Computed values

Crystal	Space group	Theory	Remark	Result	measured
CsCl-type thallous iodide	-	HSE06	-	electronic dielectric constant 6.32; RI 2.51; birefringence magnitude 0.000; reflectance in the transparent region below the gap 0.186; electronic polarizability 11.2 Å³ per formula unit	refractive index 2.78 (cubic, at 589 nm); TlI (Cmcm): electronic permittivity 7.7 (square of refractive index, labelled sodium D line)
Cd2Ge2As3P	C2, no. 5	HSE06	-	electronic dielectric constant 11.7; RI 3.42; birefringence magnitude 0.059; reflectance in the transparent region below the gap 0.300; electronic polarizability 36.1 Å³ per formula unit	-
CsNdTe2	R-3m	r2SCAN and r2SCAN+rVV10	-	electronic dielectric constant 5.96; ionic permittivity 6.53; RI 2.44; birefringence magnitude 0.325; reflectance in the transparent region below the gap 0.176; electronic polarizability 24.5 Å³ per formula unit	-
TmMoO4F	P21/c	r2SCAN	-	electronic dielectric constant 3.53; ionic permittivity 6.43; RI 1.88; birefringence magnitude 0.050; reflectance in the transparent region below the gap 0.093; electronic polarizability 10.3 Å³ per formula unit	-
AlCa3Na3P4	P63mc, no. 186	HSE06	-	electronic dielectric constant 6.15; RI 2.48; birefringence magnitude 0.091; reflectance in the transparent region below the gap 0.181; electronic polarizability 38.5 Å³ per formula unit	-
Sc5YN6	C2/m, no. 12	HSE06	-	electronic dielectric constant 8.40; RI 2.90; birefringence magnitude 0.006; reflectance in the transparent region below the gap 0.237; electronic polarizability 24.3 Å³ per formula unit	-
Ag2SrF8	I422, no. 97	r2SCAN	-	electronic dielectric constant 2.54; ionic permittivity 2.33; RI 1.60; birefringence magnitude 0.065; reflectance in the transparent region below the gap 0.053; electronic polarizability 14.2 Å³ per formula unit	-
hexagonal cobalt monoxide	-	r2SCAN+U and HSE06	-	electronic dielectric constant 4.28; ionic permittivity 3.83; RI 2.07; birefringence magnitude 0.018; reflectance in the transparent region below the gap 0.121; electronic polarizability 2.98 Å³ per formula unit	CoO (Fm-3m): electronic permittivity 5.4 (295 K), refractive index 2.3 (at 589 nm)
CCPSe	C2, no. 5	r2SCAN+rVV10 and PBEsol+U	-	electronic dielectric constant 16.0; RI 4.00; birefringence magnitude 1.723; reflectance in the transparent region below the gap 0.360; electronic polarizability 44.1 Å³ per formula unit; frequency of the highest polar LO mode 490 cm^-1	-
Y2BaSi2O7F2	P-1, no. 2	r2SCAN	-	electronic dielectric constant 3.01; ionic permittivity 6.87; RI 1.73; birefringence magnitude 0.027; reflectance in the transparent region below the gap 0.072; electronic polarizability 17.9 Å³ per formula unit	-
V2Zn4O9	P-3c1, no. 165	HSE06	-	electronic dielectric constant 5.29; RI 2.30; birefringence magnitude 0.114; reflectance in the transparent region below the gap 0.155; electronic polarizability 21.2 Å³ per formula unit	-
FeInCrF6	C2	r2SCAN+U and HSE06	has imaginary modes	electronic dielectric constant 2.57; RI 1.60; birefringence magnitude 0.012; reflectance in the transparent region below the gap 0.054; electronic polarizability 12.1 Å³ per formula unit; frequency of the highest polar LO mode 577 cm^-1	-
BST 50/50	I4mm, no. 107	HSE06	-	electronic dielectric constant 5.00; RI 2.24; birefringence magnitude 0.070; reflectance in the transparent region below the gap 0.146; electronic polarizability 17.0 Å³ per formula unit	Ba0.5Sr0.5TiO3 (alloy, Pm-3m): electronic permittivity 5.37 (298 K, square of refractive index, film deposited at 0% OMR, refractive index squared), refractive index 2.37 (film, at 600 nm, 298 K)
sodium metastannate	C2/c, no. 15	r2SCAN	-	electronic dielectric constant 3.21; ionic permittivity 5.53; RI 1.79; birefringence magnitude 0.138; reflectance in the transparent region below the gap 0.081; electronic polarizability 7.30 Å³ per formula unit	-
aluminium monoxycarbide	Pna21, no. 33	r2SCAN	-	electronic dielectric constant 4.92; ionic permittivity 5.86; RI 2.22; birefringence magnitude 0.056; reflectance in the transparent region below the gap 0.143; electronic polarizability 6.02 Å³ per formula unit	Al2CO (hexagonal, P63mc): refractive index 2.16 (at 589 nm, along c)
tungsten(IV) chloride	P-1, no. 2	HSE06	-	electronic dielectric constant 3.90; RI 1.98; birefringence magnitude 0.382; reflectance in the transparent region below the gap 0.108; electronic polarizability 14.5 Å³ per formula unit	-